r2SCAN ΔSCF on r2SCAN+rVV10 geometries gives a surface Ir atom (bonded to 9 Ir, and to W of the adsorbate; 0.1 Å above the adsorbate-free surface's top heavy atom) beside intact adsorbed W(NtBu)2(NMe2)2 on bare Ir(111) slab (coverage 0.63 per nm²) (remark: its lab check passed, but had no case like this) an E_B(Ir 4f7/2) (E_F = 0, calibrated to one experimental line) of 60.37 eV, an Ir 4f7/2 binding energy shift relative to the substrate peak of -0.44 eV, an Ir 4f7/2 core-level shift excluding final-state screening, relative to the same line of the substrate of -0.57 eV and a final-state (screening) contribution to the Ir 4f7/2 binding energy shift from the substrate line of 0.13 eV.